With SevenNet-0 (machine-learned potential), we obtain for a neutral V_O center in rutile germanium(IV) oxide (24-site supercell, μ_O at the O-rich limit) a formation energy E_f of 4.73 eV.

Calculations on a neutral V_Zn center (site 3 of 3) in trigonal CdZnO2 in P3m1 (36-atom supercell, elemental reference states) with MACE-MPA-0 (machine-learned potential) yield a formation energy E_f of 4.70 eV.

Calculations on a neutral Se vacancy in 2H-MoSe2 in P63/mmc (24-atom cell, Se-rich) with LDA (remark: doubtful: it includes the strain energy of another functional's geometry) yield a formation energy E_f of 3.22 eV.

With r²SCAN, we obtain for a neutral Zr interstitial in ZrSi2 in Cmcm (30-atom cell, Si-rich) a formation energy E_f of 6.27 eV.